Crystal & Symmetry & System & Functional & Remark & Result \\
\hline
LaGeGa & I4̄m2, #119 & - & r²SCAN+SOC & - & density of states within about 0.2 eV of the Fermi level 0.352 states/eV per atom \\
Co₂RuSi₆ & P3̄m1, #164 & - & DFT (PBEsol) & - & density of states within about 0.2 eV of the Fermi level 0.367 states/eV per atom \\
Nb₂SSe₃ & P3m1, #156 & - & PBE+D3(BJ) & - & density of states within about 0.2 eV of the Fermi level 0.914 states/eV per atom \\
Ag₆O₂ClI & P4/mmm, #123 & using the Na₆O₂ClI cell parameters & r2SCAN meta-GGA & doubtful & density of states within about 0.2 eV of the Fermi level 0.047 states/eV per atom \\
VFeCoGe & F4̄3m, #216 & - & RPBE & - & density of states within about 0.2 eV of the Fermi level 0.460 states/eV per atom; mean Fermi velocity 2.144 10⁵ m/s; spin polarisation near the Fermi level 81.58 %; largest spin moment on one atom 1.042 μB \\
Na₂I₃ & R3̄c, #167 & under 8 GPa & AM05 & - & density of states within about 0.2 eV of the Fermi level 0.604 states/eV per atom \\
anti-CdI2-type dititanium monoxide & P3̄m1, #164 & - & DFT-LDA & - & density of states within about 0.2 eV of the Fermi level 0.358 states/eV per atom \\
Ba₂RuNbO₆ & P4/mmm, #123 & under 7.5 GPa & DFT-LDA & - & density of states within about 0.2 eV of the Fermi level 0.429 states/eV per atom; spin polarisation near the Fermi level -2.82 %; largest spin moment on one atom 0.277 μB \\
Fe₂Ni₅ & C2/m, #12 & - & DFT (PBE) & - & density of states within about 0.2 eV of the Fermi level 1.040 states/eV per atom; spin polarisation near the Fermi level -69.12 %; largest spin moment on one atom 2.712 μB \\
ReMoS₂Te₂ & P3m1, #156 & (0001) biaxial strain, ε = -2% & DFT-LDA & - & density of states within about 0.2 eV of the Fermi level 0.386 states/eV per atom \\
B1 vanadium monocarbide & - & (001) plane strained biaxially by +1.6%, remaining dimensions unchanged & DFT-LDA & - & density of states within about 0.2 eV of the Fermi level 0.580 states/eV per atom; mean Fermi velocity 4.561 10⁵ m/s \\
SrPbZrRuO₆ & Pmmm, #47 & using the BaSrZrRuO₆ cell parameters & DFT (PBEsol) & doubtful & density of states within about 0.2 eV of the Fermi level 0.323 states/eV per atom; spin polarisation near the Fermi level -22.67 %; largest spin moment on one atom 1.215 μB \\
FeCoB₂ & Amm2, #38 & - & revPBE & - & density of states within about 0.2 eV of the Fermi level 0.615 states/eV per atom; mean Fermi velocity 2.074 10⁵ m/s; spin polarisation near the Fermi level -31.56 %; largest spin moment on one atom 1.175 μB \\
Ba₂Ti₂Se₃Te₃ & P6̄m2, #187 & under 2 GPa & DFT (PBEsol) & - & density of states within about 0.2 eV of the Fermi level 0.419 states/eV per atom \\
B2 lithium auride & - & (111) biaxial strain, ε = +3% & DFT (PBE) & - & density of states within about 0.2 eV of the Fermi level 0.231 states/eV per atom; mean Fermi velocity 11.16 10⁵ m/s \\
InCuSn₂ & P6̄m2, #187 & - & DFT (PBE) & - & density of states within about 0.2 eV of the Fermi level 0.475 states/eV per atom \\
Ni₃Cu₃Sn₂ & P6̄m2, #187 & - & DFT (PBEsol) & - & density of states within about 0.2 eV of the Fermi level 0.520 states/eV per atom \\
D022 tantalum trialuminide & - & - & DFT (PBE) & - & density of states within about 0.2 eV of the Fermi level 0.165 states/eV per atom; mean Fermi velocity 3.444 10⁵ m/s \\
TiTaCo₆ & P4/mmm, #123 & [110], [001] shear strain component = +3.38% & DFT (PBEsol) & - & density of states within about 0.2 eV of the Fermi level 1.080 states/eV per atom \\
L12 PtPd₃ & - & - & r2SCAN meta-GGA & - & density of states within about 0.2 eV of the Fermi level 1.839 states/eV per atom; mean Fermi velocity 2.756 10⁵ m/s \\
HfTi₃Si₄ & Pmmm, #47 & under 5 GPa & r2SCAN meta-GGA & - & density of states within about 0.2 eV of the Fermi level 0.462 states/eV per atom \\
BaLaTi₂O₆ & Fm3̄m, #225 & - & DFT (PBE) & - & density of states within about 0.2 eV of the Fermi level 0.246 states/eV per atom \\
PdNiSi2 & P21/m & +0.5% biaxial strain in the (001) plane & WC & - & density of states within about 0.2 eV of the Fermi level 0.315 states/eV per atom \\
Ti₃NiSi₄ & Pmm2, #25 & - & AM05 & - & density of states within about 0.2 eV of the Fermi level 0.565 states/eV per atom \\